{"compound": "Cu3Au-type Ir3Hf", "method": "GGA-PBE", "remark": "without LO-TO splitting", "top optical phonon [cm-1]": 171}
{"compound": "monoclinic ordered GaTe0.25Se0.25S0.5", "space_group": "Pm, no. 6", "method": "LDA", "remark": "without LO-TO splitting", "top optical phonon [cm-1]": 372}
{"compound": "rhombohedral B2NP", "space_group": "R3m, no. 160", "system": "ε_biax = +2% in the (0001) plane", "method": "GGA-PBE", "remark": "without LO-TO splitting", "top optical phonon [cm-1]": 962}
{"compound": "Sr2ScNbO6", "space_group": "P4/mmm", "method": "MACE-MPA-0 (machine-learned potential)", "remark": "without LO-TO splitting", "top optical phonon [cm-1]": 793}